| formula | symmetry | theory | formation energy [eV atom⁻¹] |
|---|---|---|---|
| C10H9F2N3O | #2 | r2SCAN+rVV10 | -0.3 |
| MnRuZn2 | P4/mmm | r²SCAN | -0.2 |
| Hf3Ni2Ru | P4/mmm | r²SCAN | -0.5 |
| HfNiSi | #186 | r²SCAN | -0.9 |
| Ca2AgPuO6 | #12 | r²SCAN | -2.5 |
| YRh2Al9 | #141 | r²SCAN | -0.6 |
| La2CoC4 | #72 | r²SCAN | -0.2 |
| Ta4Ru5Ge | #123 | r²SCAN | -0.3 |